Calculated properties

CaGeSeO6 [#149] / HISS+SOC (remark: without LO-TO splitting) / top optical phonon 796 cm-1
Mg3Mn3Se4Te2 [#156], on the lattice of Mg3Zn3Se4Te2 / PBEsol (remark: without LO-TO splitting) / top optical phonon 299 cm-1